Computed values

* otherwise H-terminated diamond (110) surface, reaction B(CH3)3(g) → B(CH3)2* + CH3* (dissociative adsorption) at two bonded surface atoms (bare C and bare C), 1.07 nm² cell: r2SCAN+rVV10 B-C distance at the transition state (a bond that the reaction forms) 1.71 Å, C-C distance at the transition state (a bond that the reaction forms) 2.23 Å, B-C distance at the transition state (a bond that the reaction breaks) 1.97 Å, lower bound on the transition state's imaginary frequency 539 cm-1